Calculated properties

PBE0-D3(BJ) run on gaseous Te(NEt2)2 finished: Te-N distance (centre to ligand) = 2.021 Å, intrinsic atomic orbital charge on the central Te = 0.57 e, Bader charge on the central Te = 0.88 e